YAlO3 (space group Pnma), point defect C_O (5-fold site), sublattice concentration 1/24 / vdW-DF-cx (remark: doubtful: it includes the strain energy of another functional's geometry) / substitution energy E_sub: 9.46 eV
PdAu3Ag5Sn3 (space group P3m1), point defect Cu_Pd, sublattice concentration 1/4 / HSE06 hybrid DFT / substitution energy E_sub: 0.98 eV